r2SCAN meta-GGA run on Mn2BeAl in Fm-3m finished: lattice mismatch strain with Ge(001) for the best simple match that retains symmetry = 2.8 %
r2SCAN meta-GGA run on Co3Al in Fm-3m finished: lattice mismatch strain with Ge(001) for the best simple match that retains symmetry = 0.3 %